First-principles data

- WSe3 [Im-3]: DFT (r2SCAN) lowest optical phonon frequency at Γ (imaginary shown as negative) 76.06 cm^-1
- Ga2Al2As3P [#160]: PET-OMAD-S (machine-learned potential) mean atomic volume 22 Å³/atom